NiCu₅Pd₃ (No. 44) by r²SCAN => DOS within ~0.2 eV of EF 0.598 states/eV per atom
NbSn (No. 221) by r2SCAN+rVV10 => DOS within ~0.2 eV of EF 0.820 states/eV per atom, average Fermi velocity 4.777 10⁵ m/s